DFT results

Formula  Symmetry  System  Theory  Result
wolframite-type TaScO4  -  uniaxial strain ε = -1.2% along [010]  vdW-DF-C09  hole conductivity effective mass (directional harmonic mean) 2.815 m0
CdO  P3221  on the lattice of HgO  rev-vdW-DF2  mean NN distance 2.316 Å; average nearest-neighbor distance at the 2-coordinate Cd site 2.316 Å